Calculated properties

BeTe4Zn3 in #215, under biaxial strain of +3% in the (001) plane, other dimensions fixed by TM → energy relative to the unstrained cell 16.24 meV/atom, mean in-plane stress, positive in tension 3.268 GPa
LaNiO2 in #123, under biaxial strain of -2.4% in the (001) plane, other dimensions fixed by r2SCAN (remark: doubtful) → energy relative to the unstrained cell 21.58 meV/atom, mean in-plane stress, positive in tension -11.64 GPa
Ba2Lu2O5 in P4/mmm, +3% biaxial strain in the (001) plane, other dimensions held by MACE-MPA-0 (machine-learned potential) → energy relative to the unstrained cell 26.31 meV/atom, mean in-plane stress, positive in tension 7.452 GPa
CuH2K in #12, ε_[001] = +3%, uniaxial by PBEsol → energy relative to the unstrained cell 1.577 meV/atom, uniaxial stress, positive in tension 1.079 GPa
Mo2Se2Te4W in #156, under biaxial strain of +1% in the (0001) plane by r2SCAN+rVV10 → energy relative to the unstrained cell 2.639 meV/atom, mean in-plane stress, positive in tension 1.694 GPa
Hf2GaC in R-3m, -0.75% uniaxial strain along [11-20] by SevenNet-l3i5 (machine-learned potential) → energy relative to the unstrained cell 0.442 meV/atom, uniaxial stress, positive in tension -1.159 GPa
BeMg2S3 in #9, applied [010]–[001] shear of +1.5% by PET-OMat-S+D3(BJ) (machine-learned potential) → energy relative to the unstrained cell 0.481 meV/atom, shear stress 0.529 GPa
Mg2O3Zn in #139, uniaxial ε_[110] = +2.4%, ε⊥ = 0 by r2SCAN → energy relative to the unstrained cell 4.335 meV/atom, uniaxial stress, positive in tension 6.086 GPa
CdPb3S2Se2 in #160, applied [11-20]–[1-100] shear of +2.4% by PET-MAD-S 1.6 (machine-learned potential) → energy relative to the unstrained cell 0.709 meV/atom, shear stress 0.376 GPa
10H-CSi in #156, under biaxial strain of +0.5% in the (10-10) plane by PBEsol → energy relative to the unstrained cell 0.876 meV/atom, mean in-plane stress, positive in tension 2.697 GPa
SC16 AsGa, ε_[001] = +3%, uniaxial by Tersoff (force field) → energy relative to the unstrained cell 6.245 meV/atom, uniaxial stress, positive in tension 3.265 GPa
rock-salt NaBr in Fm-3m, +1.12% shear strain between [110] and [001] by WC → energy relative to the unstrained cell 0.093 meV/atom, shear stress 0.100 GPa
1T-HfSe2 in #164, applied [1-100]–[11-20] shear of +2.4% by rev-vdW-DF2 → energy relative to the unstrained cell 2.125 meV/atom, shear stress 1.145 GPa
S2Se4Sn2Zr in #156, ε_[0001] = -1.2%, uniaxial by rVV10 → energy relative to the unstrained cell 0.388 meV/atom, uniaxial stress, positive in tension -0.412 GPa
Al2AsIn2P3 in #115, uniaxial ε_[110] = +3%, ε⊥ = 0 by PET-MAD-S 1.6 (machine-learned potential) → energy relative to the unstrained cell 6.839 meV/atom, uniaxial stress, positive in tension 3.051 GPa
tetragonal SrTiO3 in I4/mcm, +1% uniaxial strain along [100] by PBEsol → energy relative to the unstrained cell 0.950 meV/atom, uniaxial stress, positive in tension 2.655 GPa
L12 Pd3Ti, under biaxial strain of +1% in the (001) plane by SevenNet-l3i5 (machine-learned potential) → energy relative to the unstrained cell 1.832 meV/atom, mean in-plane stress, positive in tension 1.897 GPa
Co2NbZn in #225, under biaxial strain of +1.2% in the (001) plane by LDA (remark: doubtful) → energy relative to the unstrained cell -0.134 meV/atom, mean in-plane stress, positive in tension 0.392 GPa
Ge7Si4Sn in #1, under biaxial strain of +1.6% in the (001) plane by LDA → energy relative to the unstrained cell 6.028 meV/atom, mean in-plane stress, positive in tension 2.630 GPa
Ga7AlN5As3 in P3m1, -4.5% biaxial strain in the (0001) plane by SevenNet-0 (machine-learned potential) → energy relative to the unstrained cell 18.71 meV/atom, mean in-plane stress, positive in tension -4.007 GPa
CuNbO3 in C2/m, +1.6% biaxial strain in the (001) plane by PBEsol → energy relative to the unstrained cell 1.957 meV/atom, mean in-plane stress, positive in tension 1.436 GPa
Th2N2Se in P-3m1, +2% uniaxial strain along [1-100] by PBEsol+SOC → energy relative to the unstrained cell 3.596 meV/atom, uniaxial stress, positive in tension 2.964 GPa
Cd6S3SeTe2 in #5, applied [100]–[010] shear of +1.2% by Stillinger-Weber (force field) → energy relative to the unstrained cell 0.435 meV/atom, shear stress 0.416 GPa
Ga2Te5 in I4/m, +2.4% shear strain between [001] and [110] by r2SCAN → energy relative to the unstrained cell 0.933 meV/atom, shear stress 0.384 GPa